tetragonal ZrAuAl$_2$ (P4/mmm); HSE03; D(E) averaged from about 0.4 eV below to about 0.4 eV above E$_F$: 0.352 states/eV per atom
GeSiCSn (Pmc21), Ga substituting for Si, 1 in 8; hybrid DFT (HSE06); D(E) averaged from about 0.4 eV below to about 0.4 eV above E$_F$: 0.068 states/eV per atom
V4C2PS (P-6m2), neutral S vacancy, 32-atom cell; DFT-PBEsol; D(E) averaged from about 0.4 eV below to about 0.4 eV above E$_F$: 0.558 states/eV per atom
triclinic Hf$_2$Zr$_5$TaN$_8$ (P1); HSE03; D(E) averaged from about 0.4 eV below to about 0.4 eV above E$_F$: 0.228 states/eV per atom
orthorhombic CrFeIr$_2$ (Pmm2), Cr-site Mn, 1 in 8; DFT (r2SCAN) (remark: doubtful); D(E) averaged from about 0.4 eV below to about 0.4 eV above E$_F$: 0.744 states/eV per atom; near-E$_F$ spin polarization: -13.93 %; net magnetic moment of the simulation cell (spin only): 13.71 Bohr magnetons; maximum site-projected spin moment: 3.506 Bohr magnetons
tetragonal In$_2$CuCl$_2$Br$_2$ (I4/mmm); LDA+U; D(E) averaged from about 0.4 eV below to about 0.4 eV above E$_F$: 0.483 states/eV per atom
tetragonal AuAg$_2$In (P4/mmm), In-site Pb, 1 in 8; OFR2; D(E) averaged from about 0.4 eV below to about 0.4 eV above E$_F$: 0.318 states/eV per atom
tetragonal LaNiRhSn$_2$ (P4/nmm), neutral Rh vacancy, 30-atom cell; DFT (r2SCAN); D(E) averaged from about 0.4 eV below to about 0.4 eV above E$_F$: 0.551 states/eV per atom
tetragonal Ta$_8$Ir$_8$Al$_{15}$Pb (I4mm); r2SCAN+SOC; D(E) averaged from about 0.4 eV below to about 0.4 eV above E$_F$: 0.267 states/eV per atom
monoclinic ScHf$_2$Co$_4$Si$_4$ (C2/m); HSE12s; D(E) averaged from about 0.4 eV below to about 0.4 eV above E$_F$: 0.333 states/eV per atom
tetragonal Mg$_5$GaSn (P4/mmm); HSEsol; D(E) averaged from about 0.4 eV below to about 0.4 eV above E$_F$: 0.254 states/eV per atom
tetragonal Sc$_2$Ti$_2$BiSb (I4mm), Sb-site Pb, 1 in 5; DFT-PBEsol; D(E) averaged from about 0.4 eV below to about 0.4 eV above E$_F$: 1.139 states/eV per atom